Simulation summary

Calculations on Zr at the Ca position (Zr_Ca) (next to 4 Ag and 4 Zn) in tetragonal Ca3Ag2Zn [P4/mmm] (1-in-12 replacement) with MACE-MPA-0 (machine-learned potential) yield a substitutional energy of 0.64 eV. Calculations on Fe4Co4Ni5 [I4/m] with PET-OMat-S (machine-learned potential) yield an E_f of -0.03 eV atom⁻¹.